DFT results

formula & symmetry & system & theory & remark & result & measured \\
\hline
ZnSc2S & Cmcm, orthorhombic & - & PET-OMat-S (machine-learned potential) & - & bulk elastic modulus 85 GPa & - \\
PbCrF6 & R-3m & - & HSE06 & - & magnetic moment 0.25 μB per atom & - \\
PuGe2 & P6/mmm, hexagonal & - & LDA & not the ground state; without LO-TO splitting & highest optical phonon frequency at Γ 240 cm^-1 & - \\
YbSbO4 & I4_1/amd, tetragonal & - & HSE06 & - & C33 303.6 GPa; C44 60.47 GPa; polycrystalline Poisson's ratio ν (Hill average) 0.332; polycrystalline longitudinal sound velocity 5.530 km/s; speed of sound (shear waves, polycrystal) 2.774 km/s; Debye temperature from elastic wave velocities 384.0 K & - \\
BaSbTe2F & P2_1/c, monoclinic & - & r²SCAN+D3(BJ)-ATM & - & calculated band-gap energy 0.72 eV & - \\
HfTi2Cr2N5 & R3m & R3m order with 10% unlike pairs & HSE06 & not the ground state & largest local magnetic moment (spin contribution) 2.625 μB & - \\
B2PAs & Cm, monoclinic & - & GW (G0W0 from r²SCAN) & - & calculated lowest direct band-gap energy E_dir 2.120 eV & - \\
wurtzite CdS & P63mc & +2% biaxial strain in the (10-10) plane, other dimensions held & PBEsol & - & directionally averaged hole effective mass (harmonic mean) 0.312 m_0; E(ε) − E(0) 7.123 meV atom⁻¹; mean in-plane stress σ_∥ (positive = tensile) 2.514 GPa & unstrained CdS (wurtzite, P63mc): hole mass = 0.8 m_e \\